{"compound": "cleavage of the Si–N bond by aqueous F⁻ in the SiF3-N(CH3)SiH3 cluster model of SiCN", "system": "3 extra explicit H2O, [etchant] = 1 M, associative pathway", "method": "ωB97M-V/C-PCM//B3LYP-D4", "remark": "this method missed its lab check; no saddle was found, so a constrained structure stands in for it; in ωB97M-V/SMD it lies below a neighboring minimum, so is no barrier from that side", "Gibbs free energy of the first transition state (Si-F bond formation) relative to the separated reactants at 25 °C [kJ mol⁻¹]": 38.9}